Crystal  Symmetry  Method  Remark  D_calc [g/cm^3]
MnRh2In4 intermetallic  No. 123  r2SCAN  doubtful: two programs disagree under PBEsol  9.099